First-principles data

* monoclinic HfO2 in P21/c, Li in an interstitial position neighboring a substitutional Sn impurity at the Hf site, total spin moment of 1 μB in the 0 charge state and 0 μB in the -1 charge state, with a metastable structure in the 0 charge state: r2SCAN (remark: one charge is never the lowest (negative U); the host also self-traps holes; such values missed their lab check) emission width at 0 K (hole capture at charge -1) 0.55 eV